First-principles data

| compound | case | theory | remark | minimum Fe–Fe distance within the cluster [angstrom] | d_min(O_surf) [angstrom] | Bader charge transfer from the cluster to the support (positive when the cluster loses electrons) [e] | cluster net spin magnetic moment from Hirshfeld analysis [Bohr magnetons] | cluster–substrate binding energy excluding the relaxation of the detached cluster (positive = bound) [eV] |
|---|---|---|---|---|---|---|---|---|
| 3-atom Fe cluster on TiN(111) terminated by a complete O layer at the positions of the next N layer | lowest heaped or upright form | r²SCAN+rVV10 | an idealized termination | 2.29 | 2.01 | 1.86 | 10.0 | 4.40 |
| Fe4 cluster adsorbed on clean RuO₂(110) | lowest heaped or upright form | PBEsol | the slab's magnetism may be an artefact | 2.27 | 1.84 | 1.95 | 11.0 | 9.18 |